Q: What does G0W0@ωB97X-D3(BJ)//ωB97X-D3(BJ) give for gaseous Ni(MeCp)(OH) (name: hydroxo(methylcyclopentadienyl)nickel) (remark: not checked against measurements)?
A: The electron binding energy of occupied level 25, numbered downward from the highest with degenerate levels taken together is 17.1 eV, the electron binding energy of occupied level 26, numbered downward from the highest with degenerate levels taken together is 18.1 eV, the electron binding energy of occupied level 27, numbered downward from the highest with degenerate levels taken together is 18.4 eV, the electron binding energy of occupied level 28, numbered downward from the highest with degenerate levels taken together is 21.7 eV, the electron binding energy of occupied level 29, numbered downward from the highest with degenerate levels taken together is 22.8 eV and the electron binding energy of occupied level 30, numbered downward from the highest with degenerate levels taken together is 24.2 eV.

Task: estimate the r²SCAN result for an O atom (bonded to 3 Ga at 1.88 to 1.93 Å) in amorphous In-Ga mixed oxide with a molar In-to-Ga ratio of 1:1 (pristine structure from quench run 7) (remark: such values missed their lab check; a learned potential made the glass).
Answer: nuclear quadrupole coupling constant C_Q of ¹⁷O 5.06 MHz and electric field gradient asymmetry parameter 0.35

Task: estimate the harmonic transition-state theory on r2SCAN+rVV10//rev-vdW-DF2 result for the reaction Rh(C2H4)2(Cp)* → Rh(cyclo[CCHCHCHCH])(C2H4)2* + H* on Rh(211) precovered with 7.3 CO per nm² (in-plane cell area 1.78 nm²) (remark: the same calculation in rev-vdW-DF2 missed its lab check on clean surfaces' barriers; the slab's lower magnetic state isn't used; may be too fast, as any rise to the separated fragments isn't counted).
Answer: log10(reaction probability per collision from the gas) at 300 °C, site blocking by the layer ignored 0.0

Q: What does r2SCAN+rVV10 give for initially bare m-WO3(001) after adsorption of 5.5 HF/nm² (surface area of 1.08 nm² per cell)?
A: The change in the vacuum level from the unmodified surface, with potentials aligned deep in the slab is 0.01 eV.

Task: estimate the r²SCAN result for a Ga atom (bonded to 4 O at 1.79 to 1.87 Å) in amorphous Ga-Zn mixed oxide with a molar Ga-to-Zn ratio of 1:1 (pristine structure from quench run 8) (remark: such values missed their lab check; a learned potential made the glass).
Answer: gallium-71 quadrupolar coupling C_Q 14.6 MHz and electric field gradient asymmetry parameter 0.48

Task: estimate the G0W0@ωB97X-D3(BJ)//ωB97X-D3(BJ) result for gaseous Mo(CO)2 (name: dicarbonylmolybdenum) (remark: not checked against measurements; a ground state's spin is unsure).
Answer: electron binding energy of occupied level 1, numbered downward from the highest with degenerate levels taken together 7.1 eV, electron binding energy of occupied level 2, numbered downward from the highest with degenerate levels taken together 7.5 eV, electron binding energy of occupied level 3, numbered downward from the highest with degenerate levels taken together 7.8 eV, electron binding energy of occupied level 4, numbered downward from the highest with degenerate levels taken together 8.0 eV, electron binding energy of occupied level 5, numbered downward from the highest with degenerate levels taken together 8.3 eV and electron binding energy of occupied level 6, numbered downward from the highest with degenerate levels taken together 13.5 eV

Q: What does r2SCAN+rVV10//rev-vdW-DF2 give for the reaction Co(acac)3* → Co(CH3C(O)CHC(CH2)O)(acac)2* + H* on Si-terminated CoSi2(111) precovered with 6.1 Co per nm² (1.49 nm² cell, acac: acetylacetonate) (remark: the same calculation in rev-vdW-DF2 missed its lab check on clean surfaces' barriers; the barrier may be too high, as the path starts above the reactants' lowest state; may include the slab's own magnetism)?
A: The apparent activation energy relative to the gas-phase reactant is -1.99 eV and the ETS(covered) − ETS(clean), both relative to the gas phase is -1.58 eV.

Task: estimate the PBEsol ΔSCF on r2SCAN+rVV10 geometries result for a surface In atom (bonded to 5 O; 1.5 Å below the adsorbate-free surface's top heavy atom) beside the adsorbed product of the step O-H* + AlCl3 → O-AlCl2* + HCl on hydroxylated cubic bixbyite In2O3(111) (3.4 bridging OH/nm²) (at a coverage of 0.56/nm²) (remark: its lab check passed, but had no case like this; its calibration, in a metal, may not carry over; the product may have lower forms).
Answer: In 3d5/2 core-level binding energy (CLBE, from the surface's pre-adsorption vacuum level, aligned to one measured peak) 448.69 eV

Q: What does rev-vdW-DF2 on r2SCAN+rVV10 geometries give for the reaction Si-H + CH3OH → Si-OCH3 + H2 of one molecule with one Si-H bond in hydrogenated a-SiC containing 42 atom % H (Si40C44H60 supercell) (H bound to 1 Si is displaced from Si with 1 H and 3 C ligands, at a single representative 1.49 Å bond) (remark: barely checked against measurements; the glass is a bond-switching model; probably about 0.2 eV too low, to judge by coupled cluster on molecules)?
A: The relative TS energy ΔETS (w.r.t. the gas-phase reactant and guest-free glass) is 2.52 eV and the ETS − E(lowest state of the molecule beside the bond) is 1.79 eV.

Q: What does r²SCAN give for InGaZnO4 (R3m) with La on 6.25% of the Zn sites (7.7×10²⁰ cm⁻³) (crystal with Ga and Zn in separate layers, periodic array of neutral dopants, at the undoped r2SCAN lattice, no spin-orbit coupling) (remark: the same calculation in HSE06 missed its lab check)?
A: The ΔEBM (pristine host, rigid-band model, equal electron density) is 1.005 eV, the optical effective mass m*_opt from rigidly filling the undoped host's conduction band with as many electrons is 0.391 mₑ and the unscreened ħω_p (undoped host, rigid bands, same electron concentration) is 1.64 eV.

Task: estimate the HSE06 result for a phosphorus-site vacancy complexed with a zinc atom occupying a gallium lattice site in 3C-gallium phosphide (charge +1, spin 1/2, about C3v symmetry, nucleus: P with 4 Ga at 2.32 to 2.39 Å, 2.32 Å from the atom with the most spin, mean of 6 alike) (remark: this charge is never the stable one; the isotropic part lacks core polarization).
Answer: ³¹P principal hyperfine coupling constant (smallest in magnitude) 0.81 MHz, intermediate-magnitude principal value of the ³¹P hyperfine tensor 2.38 MHz and largest-magnitude eigenvalue of A(³¹P) 11.8 MHz

Q: What does rev-vdW-DF2 give for an ordered monolayer of the phosphonic acid C11H26NO3P (R-PO(OH)2 → RPO3H* + H*, R = 11-aminoundecyl, H* on a surface anion) on TiO2 (anatase, (101) surface, no adsorbates) (surface density 2.58 molecules per nm², 1 in each cell) (remark: this kind of calculation missed its lab check; such changes were mostly too negative)?
A: The ΔΦ (vacuum level shift, no band bending) is -1.66 eV.

Task: estimate the RPBE on r2SCAN geometries result for a calcium atom occupying an aluminum lattice site in purple plague (Fm-3m) (element-rich limits at μi = μi(pure element) or where a vacancy formation energy reaches zero, other compounds neglected) (remark: not checked against measurements; may not be converged with the cell's size).
Answer: Ca impurity formation energy in the Au-rich limit, referenced to bulk Ca 0.08 eV and Ca impurity formation energy in the Al-rich limit, referenced to bulk Ca 0.71 eV

Task: estimate the r²SCAN result for a Ga atom (bonded to 4 O; 3.04 Å from the defect) at an O vacancy holding two H (charge 0; as two H on metals; the missing O was bonded to 2 In and 1 Ga; nearest metals Ga at 1.9 Å, Ga at 2.7 Å, In at 2.9 Å, Ga at 3.2 Å and In at 3.3 Å) in amorphous In-Ga oxide (In:Ga = 1:2) (remark: such values missed their lab check; a learned potential made the glass).
Answer: gallium-71 quadrupolar coupling C_Q -14.7 MHz and electric field gradient asymmetry parameter 0.88

Q: What does r2SCAN ΔSCF give for a tantalum atom occupying a hafnium lattice site complexed with a strontium atom occupying a hafnium lattice site in HZO (Pc) (polar orthorhombic phase, Hf and Zr in alternate (001) planes, charge -1, atom: Sr with 8 O at 2.26 to 3.08 Å, part of the defect) (remark: such values missed their lab check, which had only other elements)?
A: The Sr 3d XPS chemical shift vs. Sr on the Hf site (q = -2) is 0.22 eV, the initial-state contribution to the Sr 3d core-level shift relative to substitutional Sr on the Hf site in charge state -2 is 0.22 eV and the final-state contribution to the Sr 3d core-level shift relative to Sr on the Hf site in charge state -2 is 0.00 eV.

Task: estimate the r2SCAN+rVV10 result for the reaction O-ZnEt* + H2O → O-Zn(OH)* + C2H6 (co-reactant's ligand exchange; following O-H* + ZnEt2 → O-ZnEt* + C2H6; the grafted Zn is bonded to one O and two OH of the surface) on hydroxylated α-Al2O3(0001) surface bearing 15.3 bridging OH per nm² (in-plane supercell area of 1.37 nm²) (remark: the reference surface relaxed to a lower form).
Answer: vacuum-referenced highest occupied level of the reacted slab once any volatile product has desorbed -6.04 eV, post-reaction slab LUMO (vs. vacuum, any volatile product removed) -1.12 eV and Δμz per cell (z outward, surface after the step minus surface before, any gaseous product removed) -0.14 e Å